Compound & Space group & Case & Functional & Result \\
\hline
mercury tin selenide HgSnSe & Cmme & - & r2SCAN+rVV10 & longest Hg bond length in the first coordination shell 3.518 Å \\
Cd2HgZnSe4 & Cm & +0.8% biaxial strain in the (001) plane & hybrid DFT (HSE06) & longest Hg bond length in the first coordination shell 2.677 Å; (001) out-of-plane strain -0.922 % \\